Simulation summary

Ag6Cd2HgSn3S6Se6 (P1) by DFT (PBEsol) => ΔHf -0.26 eV per atom
CuRu5Pt2Zn2 (C2) by r²SCAN+SOC (remark: doubtful: it includes the strain energy of another functional's geometry) => ΔHf 0.08 eV per atom
Eu2Se3S (Imm2) by PET-OMat-S (machine-learned potential) => ΔHf -1.31 eV per atom
RuRh2Ga3 (P-3m1) by r2SCAN meta-GGA => ΔHf -0.64 eV per atom
Hf2TaAu (P4/mmm) by WC (remark: doubtful: it includes the strain energy of another functional's geometry) => ΔHf -0.27 eV per atom
BeZnS2 (Pmn21) by WC (remark: doubtful: it includes the strain energy of another functional's geometry) => ΔHf -0.96 eV per atom
SrPtIn (Pnma) by HSE06 hybrid DFT (remark: doubtful: it includes the strain energy of another functional's geometry) => ΔHf -0.86 eV per atom
Sr2TiO3F2 (P4/nmm) by r²SCAN+D3(BJ) => ΔHf -3.72 eV per atom